Simulation summary

At the HSE06-D3(BJ)//r2SCAN+rVV10 level, the etch step (*Ge)2(*SiH)Ge• + SF4(g) → (*Ge)2(*SiH)GeF + SF3(g) (the dangling bond taking F from SF4) on Si0.5Ge0.5(100)-(2×1), with one H on each dimer atom (1.22 nm² cell) (remark: this method missed its lab check on barriers; its electronic state is in doubt; one random arrangement of the alloy; semilocal DFT tends to lower or remove radicals' barriers) shows an E(TS) − E(adsorbed products) of 1.13 eV.
At the HSE06-D3(BJ)//r2SCAN+rVV10 level, the reaction In-O-H* + InMe3 → In-O-InMe2* + CH4 (next cycle's ligand exchange; following O-H* + InMe3 → O-InMe2* + CH4 and then O-InMe2* + H2O → O-InMe(OH)* + CH4 and then O-InMe(OH)* + H2O → O-In(OH)2* + CH4; the grafted In is bonded to one O and one OH of the surface) on α-cristobalite SiO2(101) with a single-silanol surface concentration of 4.9 × 10¹⁴ cm⁻² (1.63 nm² cell) (remark: r2SCAN+rVV10 missed its lab check on barriers; other bonds change too; the reference surface relaxed to a lower form; the starting fragment isn't quite the equation's) shows an E(TS) − E(adsorbed products) of 1.96 eV.
At the HSE06-D3(BJ)//r2SCAN+rVV10 level, the reaction Si3H8(g) → Si2H5* + SiH3* (dissociative adsorption) at the two atoms of one dimer (bare Ge and bare Ge) on Ge(001)-(2×1):Cl surface, apart from the reacting sites (2.56 nm² cell) (remark: r2SCAN+rVV10 missed its lab check on barriers; one fragment hasn't reached its own site; other bonds change too) shows an activation energy for the back reaction of 0.14 eV.
According to HISS, an AsGaIn≡As• centre near the interface of Al2O3 on As-terminated In0.5Ga0.5As(001) (1.4 Å into the In0.5Ga0.5As from interface 2, the lower As-terminated (001) face of In0.5Ga0.5As against Al2O3, total charge 0, reaction: As-H + H′2 → As-H′ + HH′) (remark: one path at one site in one model; an end point may not be fully relaxed; more than one step, with one saddle converged; not checked against measurements) has a barrier height for the reverse reaction of 1.04 eV.